{"compound": "diamond cubic Si", "system": "Zn_Si–Te_Si complex, charge +1, spin 1/2, about Cs symmetry, nucleus: Si with 4 Si at 2.36 to 2.37 Å, 3.8 Å from the atom with the most spin, mean of 2 alike", "method": "HSE06", "remark": "probably depends on the cell's size; the isotropic part lacks core polarization", "weakest principal silicon-29 hyperfine coupling [MHz]": -2.81, "²⁹Si hyperfine parameter A2 (principal values ordered by magnitude) [MHz]": -3.32, "largest-magnitude principal value of the ²⁹Si hyperfine tensor [MHz]": -16.1}
{"compound": "gaseous AsH2(OMe)", "system": "name: methoxyarsine", "method": "binary-encounter-Bethe (BEB) theory on Hartree-Fock orbitals with an ωB97M-V threshold", "remark": "this method missed its lab check", "σ_max (total electron-impact ionization) [Å²]": 8.54}
{"compound": "GaF3(01-12) at its sixfold site", "system": "reaction Ga* + 3 F* + SiBr4(g) → Ga vacancy + GaF2Br(g) + SiFBr3(g) at a top Ga atom (originally bonded to 6 F), 2.01 nm² cell", "method": "RPBE//r2SCAN+rVV10", "remark": "r2SCAN+rVV10 missed its lab check on which materials etch", "energy of the overall reaction per atom removed [eV]": 1.05}
{"compound": "α-PbO2-structured TiO2 with 1 Ti replaced by Dy and 1 O replaced by F in a cell of 16 formula units", "system": "stress-free P1 structure, lowest-energy arrangement identified", "method": "r2SCAN+rVV10", "remark": "not checked against measurements; the α-PbO2-type cell's phonons weren't tested", "shortest lattice parameter [Å]": 4.587, "intermediate unit-cell dimension [Å]": 4.929, "longest lattice parameter [Å]": 5.512, "volume per formula unit [Å3]": 31.15, "largest deviation of an atom from its ideal position [Å]": 0.34}